formula & symmetry & case & method & remark & result \\
\hline
intermediate in the aqueous cleavage of the Si-N bond of Si(NHSiH3)3-NH2 (a cluster model of silicon nitride) by water (helped by HF) & - & 3 further explicit waters, etchant at 1 mol/L, associative path; at this point: adduct & B3LYP-D4/C-PCM & - & Si–N distance to the leaving group 2.081 Å; length of the new Si-O bond 1.762 Å; ∠(new ligand–central atom–leaving group) 177 degrees \\
adsorbed CH$_{3}$C(CH$_{2}$)NC(CH$_{3}$)NC(CH$_{3}$)CH$_{3}$ on the Ni-terminated (100) surface of δ-Ni$_{2}$Si (axis convention b < a < c) & - & - & RPBE//rev-vdW-DF2 & the same calculation in rev-vdW-DF2 missed its lab check & adsorption energy E$_{ads}$ (negative = bound) -0.73 eV; ΔE$_{f}$ (vs. CH$_{4}$(g), NH$_{3}$(g), H$_{2}$(g)) 9.78 eV \\
the Σ49 (9-14)[11-2] symmetric tilt grain boundary in fcc Al & - & - & DFT-r2SCAN & - & minimum Al-Al internuclear distance 2.50 Å \\
B20 cobalt monosilicide & P2$_{1}$3, No. 198 & point defect C$_{\mathrm{Si}}$ & RPBE & not checked against measurements & lowest eigenvalue of the elastic dipole tensor (positive for lattice expansion) -9.5 eV; middle principal value of the elastic dipole tensor P$_{ij}$ (positive = expands the crystal) 0.1 eV; largest principal value of the elastic dipole tensor (positive for lattice expansion) 0.1 eV \\
A-lanthanum oxide & - & point defect Zn$_{\mathrm{La}}$, most favourable atomic arrangement for each defect charge & DFT-HSE06 & not checked against measurements & minimum eigenvalue of the elastic dipole tensor P(q = -1), electron chemical potential at the VBM (positive for a defect that expands the host) -4.1 eV; intermediate principal value of the force dipole tensor (elastic dipole, positive for dilation of the crystal) in the -1 charge state, E$_{F}$ at the valence band top -4.1 eV; largest elastic dipole eigenvalue at charge -1, Fermi energy at the valence-band maximum (positive if the lattice expands) 1.4 eV \\
a single Mo adatom on Ta(110) with Ir in a quarter of its top layer & - & - & r²SCAN+rVV10 & the added element's arrangement is assumed & d$_{min}$(adatom–Ir) at the lowest-energy adsorption site 2.45 Å; height above the topmost atom of the clean surface at the most stable adsorption site 1.32 Å; net Bader charge at the lowest-energy adsorption site -0.30 e; size of the adatom's Hirshfeld spin moment at its lowest-energy binding site 0.00 μB \\
RhSi (rhodium silicide) & P2$_{1}$3, No. 198 & isolated 0.81 nm thick (111) slab, 12-atomic-layer slab, asymmetrically terminated, top ending in Rh and truncated 0.81 Å above the next Si layer & PBEsol on rescaled r²SCAN geometries & - & electronic density of states at the Fermi energy, N(E$_{F}$) 0.681 states/(eV atom) \\
amorphous In-Ga-Zn-O (In:Ga:Zn = 2:3:1) & - & O vacancy (charge +1; the missing O was bonded to 2 In and 1 Ga; nearest metals In at 2.3 Å, In at 2.4 Å, Ga at 2.9 Å, In at 3.0 Å and Zn at 3.4 Å) & DFT-r2SCAN & not checked against measurements; a learned potential made the glass; it may ionize in a larger cell; this form is never the stable one in HSE06 & rms width of the whole ESR spectrum from In, Ga and H hyperfine coupling 596.2 mT; standard deviation of the full EPR spectrum due to In, Ga and H hyperfine splittings excluding the largest-contributing nucleus 42.6 mT; spin participation ratio (as a fraction of a cell of about 170 atoms) 0.039 \\
amorphous oxide of Ga and Zn in the atomic ratio 5:1 & - & H atom (neighbours Zn at 1.83 Å (which has 4 O); nearest O at 2.27 and 2.40 Å) with the most spin in its sphere at interstitial H (charge 0; as H on metal; nearest metals Zn at 1.8 Å, Zn at 2.3 Å, Ga at 2.5 Å, Ga at 2.9 Å and Ga at 3.1 Å) & LAK on r²SCAN geometries & a learned potential made the glass; this form is never the stable one in HSE06 & ¹H a$_{iso}$ 1173 MHz; A$_{min}$(¹H) (hyperfine principal value of smallest magnitude) 1170 MHz; principal value of A(¹H) with the second-largest magnitude 1175 MHz; largest-magnitude eigenvalue of the ¹H hyperfine matrix 1176 MHz \\
bimolecular gas-phase O-transfer step from VOCl$_{3}$ + CO to VCl$_{3}$ + CO$_{2}$ & - & - & transition-state theory with Eckart tunneling on PBE0-D3(BJ)//ωB97X-D3(BJ) & the same calculation in ωB97M-V missed its lab check on rates; spin-contaminated; part of the path wasn't followed, so the barrier may be higher; needs a change of spin, so may be far slower & common logarithm of the limiting high-pressure second-order rate constant in cm³/(molecule·s) at 100 °C via the singlet pathway -29.7; common logarithm of the limiting high-pressure second-order rate constant in cm³/(molecule·s) at 200 °C via the singlet pathway -26.0; common logarithm of the limiting high-pressure second-order rate constant in cm³/(molecule·s) at 300 °C via the singlet pathway -23.7; common logarithm of the limiting high-pressure second-order rate constant in cm³/(molecule·s) at 400 °C via the singlet pathway -22.0 \\
the reaction CH3OH* + O* → CH3O* + OH* on Ru(0001) & - & - & harmonic transition-state theory on rev-vdW-DF2 & this method missed its lab check on barriers & 200 °C forward rate constant per site at unit coverages, log10(k/s⁻¹) 8.7; 300 °C forward rate constant per site at unit coverages, log10(k/s⁻¹) 9.3; 400 °C forward rate constant per site at unit coverages, log10(k/s⁻¹) 9.8; 300 °C reverse rate constant per site at unit coverages, log10(k/s⁻¹) 9.7 \\
(0001) face of beta-Si$_{3}$N$_{4}$ carrying 6.0 NH$_{2}$ and 6.0 NH groups per square nanometer & - & etch step (*N)2(*NH)Si(OCH3) + HF(g) + H2O(g) → (*N)2SiF(OCH3)···*NH2 + H2O(g) (HF adding across the Si-N back bond (to *NH), with H2O as the proton's relay), 1.50 nm² slab model & RPBE//r²SCAN+rVV10 & r2SCAN+rVV10 missed its lab check on barriers & ΔE‡ relative to the adsorbed reactants 1.37 eV; saddle-point energy relative to the separated-reactant asymptote 0.74 eV; activation barrier in the backward direction from an intermediate 0.41 eV; overall reaction barrier, taken as the greatest climb from any state to a later one on the energy profile including desorption 1.41 eV \\
WAl$_{5}$(10$\bar{1}$2) surface & P6$_{3}$22, No. 182 & outer planes as cut: Al2/AlW/Al2/Al2 at depths of 0.0/0.5/1.0/1.5 Å & optB88-vdW//rev-vdW-DF2 & not checked against measurements & surface energy per unit area (at mid-range chemical potentials) 1.9 J m⁻² \\
gas-phase reaction SiH2F2 → SiH2F + F & - & - & a collision-limit estimate on ωB97M-V//PBE0-D3(BJ) & not checked against measurements & maximum possible log10 k∞ at 200 °C, k∞ in s⁻¹ -55.5; maximum possible log10 k∞ at 300 °C, k∞ in s⁻¹ -42.7; maximum possible log10 k∞ at 400 °C, k∞ in s⁻¹ -33.8 \\
antipolar orthorhombic (Pbca) Hf0.25Zr0.75O2 with uncompensated vacancies on 3.12% of the O sites & - & stress-free, one quasi-random Zr24Hf8O62 cell & DFT-PBEsol & not checked against measurements & total energy relative to the ferroelectric orthorhombic phase (Pca21) -15.3 meV per formula unit \\
initially bare Pt(111), after adsorbing 11.2 O per nm² & - & 0.80 nm² cell & r²SCAN+rVV10 & a rebuilt layer, which a real surface needn't reach; r2SCAN+rVV10's magnetism here may be an artefact; this method missed its lab check on level shifts & electronic work function 6.47 eV; ΔΦ relative to the unmodified surface 0.68 eV \\